Computed values

## OH adsorbed on the Mo(321) surface precovered with 3.0 × 10^14 (CH$_3$)$_3$CN/cm², lateral cell area: 1.67 nm²
rev-vdW-DF2 results
remark: the layer has a lower arrangement that the search missed; the search may have missed a lower arrangement of the layer
shortest adsorbate-to-substrate O–Mo bond distance: 2.05 Å
r(O–H) within the adsorbate: 0.97 Å